Ti2Co3Ir2Pt (C2/m)
functional: HSE06 hybrid DFT
Debye temperature ΘD from the average sound velocity: 493.8 K

TiVSi4 (C2/m)
functional: DFT (PBEsol)
Debye temperature ΘD from the average sound velocity: 676.0 K

La8P4Se3 (C2/m)
functional: PET-OMat-S (machine-learned potential)
Debye temperature ΘD from the average sound velocity: 261.9 K

InGa4As5 (Cm)
functional: PET-OMat-S (machine-learned potential)
Debye temperature ΘD from the average sound velocity: 289.4 K

Zr3FeCu (C2/m)
functional: DFT (PBEsol)
Debye temperature ΘD from the average sound velocity: 232.7 K

CsGaO2 (C2/m)
functional: r2SCAN meta-GGA
Debye temperature ΘD from the average sound velocity: 360.8 K

TaMoC2 (P2)
functional: DFT (PBEsol)
Debye temperature ΘD from the average sound velocity: 599.9 K

Y6Ru5Ag (Immm)
functional: DFT (PBEsol)
Debye temperature ΘD from the average sound velocity: 295.2 K